Computed values

With r2SCAN+rVV10, we obtain for an Al atom (bonded to H and 3 Cl) of intact adsorbed AlCl3 on Si(100)-(2×1), with one H on each dimer atom (coverage 0.85 per nm²) a bond length Al-H of 1.80 Å, a shortest bond length Al-Cl of 2.08 Å, a longest bond length Al-Cl of 2.10 Å and a height above the adsorbate-free surface's top heavy atom of 2.6 Å.
Calculations on a surface Al atom (bonded to H and 3 O; 0.6 Å above the adsorbate-free surface's top heavy atom) beside reacted SiH3(NEt2) (split into C4H12NSi (on Al and O) and H (on Al)) on bare α-Al₂O₃ (0001) substrate (coverage 0.73 per nm²) with r2SCAN+rVV10 (remark: other products may be lower) yield a bond length Al-H of 1.59 Å, a shortest bond length Al-O of 1.72 Å and a longest bond length Al-O of 1.92 Å.